r2SCAN on HSE06 geometries predicts that a germanium-vacancy complex (V_Si–Ge_Si) in diamond cubic elemental silicon (charge +1, spin 1/2, about Cs symmetry, nucleus: Si with 4 Si at 2.35 to 2.36 Å, 3.84 Å from the atom with the most spin, mean of 2 alike) (remark: sensitive to the k-mesh) has an integrated spin magnetization in the atom's Voronoi volume of 0.036 electrons. HSE predicts that an O vacancy near the interface of amorphous ZrO2 on amorphous Al2O3 (3.1 Å into the amorphous Al2O3 from interface 2, at a site bonded to 3 Al) (remark: one site in one model; the defect moves or rebonds away from this site) has a net spin magnetic moment in charge state +2 of 0.00 μ_B and a d_min(Al–Al) across the vacancy, q = +2 of 3.06 Å.